Computed values

## MgZnO₂ (Pmc21) with 6.25% of the Mg sites occupied by Ga (1.3×10²¹ cm⁻³), ordered alloy, periodic array of neutral dopants, at the undoped r2SCAN lattice, no spin-orbit coupling
LAK on r²SCAN geometries results
remark: not checked against measurements
Fermi level relative to the conduction band minimum: 1.068 eV

## adsorbate-free rutile TiO₂(110), band of the Mo-O stretch of O bonded to Mo (one mode per cell) at the reacting site after the step MoO2Cl2 → MoO2Cl* + Cl*, 1.1 nm² cell
DFT (PBEsol) results
remark: not checked against measurements; the product may have lower forms; rough, from few k-points
in-plane infrared intensity Ix + Iy per cell: 14 km/mol

## C-type yttrium sesquioxide, vacancy on the O sublattice paired with a Zr dopant on an Y site, in its lowest form at each charge
hybrid DFT (HSE06) results
remark: the supercell may bias an open shell's anisotropy; not checked against measurements
Fermi level above EV at which the stable charge state changes between +1 and 0, for a hydrostatic volume change of -1.5%: 5.004 eV
Fermi level above EV at which the stable charge state changes between +1 and 0, for a hydrostatic volume change of +1.5%: 4.933 eV
charge transition level ε(+1/0) relative to the VBM at -2% biaxial strain in the (001) plane, most favorable defect orientation: 4.990 eV
charge transition level ε(+1/0) relative to the VBM at +2% biaxial strain in the (001) plane, most favorable defect orientation: 4.867 eV
thermodynamic transition level (+1/0) relative to the valence band maximum, uniaxial stress along [110] giving -1% strain, energetically preferred orientation: 4.965 eV
thermodynamic transition level (+1/0) relative to the valence band maximum, uniaxial stress along [110] giving +1% strain, energetically preferred orientation: 4.950 eV

## amorphous In-Ga-Zn oxide (In:Ga:Zn = 2:1:1), O atom (bonded to 3 In; 3.58 Å from the defect) at an O vacancy with one H 3.7 Å away (charge -1; as H on metal; the missing O was bonded to 1 In, 1 Ga and 1 Zn; the metals nearest to the vacant site are In at 2.2 Å, In at 2.6 Å, Ga at 3.3 Å, Zn at 3.6 Å and Ga at 3.8 Å)
HSE06 on r²SCAN geometries results
remark: such values missed their lab check; a learned potential made the glass; it may ionize in a larger cell; metals trap two of the electrons, and in HSE06 such forms are almost never as stable as charge +1; includes a lasting rearrangement of the glass
¹⁷O QCC (C_Q): 6.16 MHz

## fluorinated wurtzite ZnO(10-10) (F coverage 11.9 nm⁻²), surface Zn atom (bonded to 2 F and O, and to O of the adsorbate; 0.2 Å below the adsorbate-free surface's top heavy atom) beside intact adsorbed iPrOH, coverage 0.75 per nm²
r²SCAN ΔSCF on r²SCAN+rVV10 geometries results
remark: its lab check passed, but had no case like this; the surface is metastable, as it has a lower form; its calibration, in a metal, may not carry over; a bond of the surface opens
binding energy Eb of the zinc 2p3/2 level with respect to the vacuum level of the surface without adsorbates (calibrated to one measured line): 1028.72 eV

## amorphous In₂O₃, O atom (bonded to 4 In at 2.09 to 2.22 Å), defect-free, quenched sample 5
DFT (r2SCAN) results
remark: such values missed their lab check; a learned potential made the glass
¹⁷O QCC (C_Q): -0.90 MHz
asymmetry ηQ of the quadrupole coupling tensor: 0.80

## β-Si₃N₄(0001) surface with 6.0 OH/nm² and 6.0 NH/nm², one impact of a neutral 50 eV Ar atom, incident along the normal, on a line that passes 1.51 Å from H 1.1 Å above the top and 0.44 Å from H 0.5 Å above the top, slab at 0 K, at the moment of the greatest force on the projectile
r²SCAN molecular dynamics results
remark: one trajectory, not a mean
force experienced by the projectile: 32.3 eV/Å
instantaneous distance of the projectile from the nearest nitrogen atom: 1.56 Å
depth of the incident particle beneath the highest host atom (negative when above): -1.07 Å
kinetic energy of the projectile: 27.11 eV

## SiMe4 adsorbed on bare Al(111), coverage 0.91 per nm², intact
r²SCAN+rVV10 results
remark: some Bader basins are ill defined
net charge of the adsorbed species by Bader partitioning: -0.06 e